{"formula": "(01-12) surface of α-AlF3 at its hexacoordinate site", "case": "top Al atom (originally bonded to 6 F) carrying 2 CF3COO (the surface has 2 F fewer), 1.92 nm² surface cell", "xc": "r2SCAN+rVV10", "remark": "a state may be metastable", "Bader charge of the Al atom [e]": 2.65, "combined Bader charge of the ligands [e]": -1.71, "outward atomic displacement of Al [Å]": -0.06, "minimum bond length of the Al atom to the surface [Å]": 1.78, "remaining back-bond count of the Al atom to the surface": 4}
{"formula": "bare alpha-Al2O3(0001)", "case": "top Al atom (originally bonded to 3 O) carrying 3 Cl and 2 PEt3 (the surface has 3 H on its O atoms), 1.37 nm² surface cell", "xc": "r2SCAN+rVV10", "remark": "a state may be metastable; crowded by its periodic images", "Bader charge of the Al atom [e]": 2.38, "combined Bader charge of the ligands [e]": -2.37, "outward atomic displacement of Al [Å]": 3.63, "remaining back-bond count of the Al atom to the surface": 0}
{"formula": "rock-salt lead sulphide", "case": "Al-for-Pb substitution (Al(Pb))", "xc": "r2SCAN+rVV10", "QTAIM charge of the Al atom with the defect in the +1 charge state [e]": 2.35}